MACE-MPA-0 (machine-learned potential) gives Co2CuAl (C2/c) a mean atomic volume of 11.6 Å³ per atom.
GGA-PBE gives the VTi4CN4(001) surface (Immm, #71) (d_slab = 14.9 Å) (remark: doubtful: it includes the strain energy of another functional's geometry) a surface energy γ of 2.66 J m⁻².
LDA gives substitutional Zn in a sheet of P (1 of 32 replaced) a vacuum work function of 6.00 eV.
PBE+D3(BJ) gives a neutral S antisite on the Mo site in TaMoS4 (tantalum molybdenum sulfide) (P-6m2, #187) (pure-element reservoirs, 24-atom supercell) a defect formation enthalpy ΔH_f of 5.42 eV.